Simulation summary

We ran transition-state theory on HSE06-D3(BJ)//r²SCAN+rVV10 with a ωB97M-V cluster correction on the reaction O-Zr(C5H5)(OH)2* + H2O → O-Zr(OH)3* + CpH (co-reactant's ligand exchange; following O-H* + ZrCp(NMe2)3 → O-Zr(C5H5)(NMe2)2* + HNMe2 and then O-Zr(C5H5)(NMe2)2* + H2O → O-Zr(C5H5)(NMe2)(OH)* + HNMe2 and then O-Zr(C5H5)(NMe2)(OH)* + H2O → O-Zr(C5H5)(OH)2* + HNMe2; the grafted Zr is bonded to one O of the surface) on SiO2(101) (α-cristobalite, 4.9 single silanols/nm²) (lateral cell size 1.63 nm²) (remark: r2SCAN+rVV10 missed its lab check on barriers; a higher saddle may lie on the way; a lower path may exist) and found that its lg(r/s⁻¹) per vacant site for reaction from the gas phase at 100 °C and 1 Torr is -3.8, its lg(r/s⁻¹) per vacant site for reaction from the gas phase at 200 °C and 1 Torr is -2.6, its lg(r/s⁻¹) per vacant site for reaction from the gas phase at 300 °C and 1 Torr is -1.8, its lg(r/s⁻¹) per vacant site for reaction from the gas phase at 400 °C and 1 Torr is -1.2, its log10(k/s⁻¹) from the adsorbed state at 100 °C is -2.0 and its log10(k/s⁻¹) from the adsorbed state at 200 °C is 1.2. We ran transition-state theory on HSE06-D3(BJ)//r²SCAN+rVV10 on the etch step Cl2(g) → Cl (on a further Ge) + Cl (on the site's own Ge and its neighbour Ge), with the surface's Ge-Ge and Ge-Ge parted (the first reaction of Cl2 near the Ge-Ge back bond of (*Ge)(*GeH)2GeCl) on (110) surface of germanium with one H atop every top-layer Ge atom (A = 1.36 nm² per surface cell) (remark: r2SCAN+rVV10 missed its lab check on barriers; another bond may react more easily) and found that its lg(r/s⁻¹) per free surface site at 25 °C, starting from the gas at a pressure of 1 Torr is -7.4, its lg(r/s⁻¹) per free surface site at 250 °C, starting from the gas at a pressure of 1 Torr is -3.1, its lg(r/s⁻¹) per free surface site at 600 °C, starting from the gas at a pressure of 1 Torr is -0.6, its log10(k/s⁻¹) from the adsorbed state at 25 °C is -1.4, its log10(k/s⁻¹) from the adsorbed state at 250 °C is 4.6 and its log10(k/s⁻¹) from the adsorbed state at 600 °C is 7.7. We ran transition-state theory on rev-vdW-DF2//r²SCAN+rVV10 on the reaction GeH4(g) + NH2* → NH(GeH3)* + H2(g) (exchange with a surface group; the two bonds swap partners) at a surface In atom on otherwise clean InN(10-10) (a neighbouring N bears H, 1.61 nm² cell) (remark: not checked against measurements; the surface rearranged as it relaxed) and found that its log rate (base 10, s⁻¹ per free site) with the gas at 1 Torr as the initial state, at 400 °C is 0.6, its log rate (base 10, s⁻¹ per free site) with the gas at 1 Torr as the initial state, at 550 °C is 1.0, its log rate (base 10, s⁻¹ per free site) with the gas at 1 Torr as the initial state, at 700 °C is 1.4, its log10[k(400 °C)/s⁻¹], starting from an intermediate is 5.9, its log10[k(550 °C)/s⁻¹], starting from an intermediate is 7.2 and its log10[k(700 °C)/s⁻¹], starting from an intermediate is 8.1. We ran transition-state theory on RPBE//r²SCAN+rVV10 on the reaction N-SiH(NH2)(NMe2)* + NH3 → N-SiH(NH2)2* + HNMe2 (co-reactant's ligand exchange; following N-H* + SiH(NMe2)3 → N-SiH(NMe2)2* + HNMe2 and then N-SiH(NMe2)2* + NH3 → N-SiH(NH2)(NMe2)* + HNMe2; the grafted Si is bonded to one NH of the surface) on (0001) face of β-Si3N4 bearing 6.0 NH2 and 6.0 NH per 100 Å² (lateral cell size 1.50 nm²) (remark: r2SCAN+rVV10 missed its lab check on barriers) and found that its lg(r/s⁻¹) per vacant site for reaction from the gas phase at 100 °C and 1 Torr is -20.2, its lg(r/s⁻¹) per vacant site for reaction from the gas phase at 200 °C and 1 Torr is -15.6, its lg(r/s⁻¹) per vacant site for reaction from the gas phase at 300 °C and 1 Torr is -12.6 and its lg(r/s⁻¹) per vacant site for reaction from the gas phase at 400 °C and 1 Torr is -10.4.